clean GaP(110), reaction InCl(g) → InCl* (adsorption of a growth species), 1.25 nm² cell by rev-vdW-DF2//r2SCAN+rVV10 (remark: not checked against measurements) -> adsorption energy (negative if bound) -0.99 eV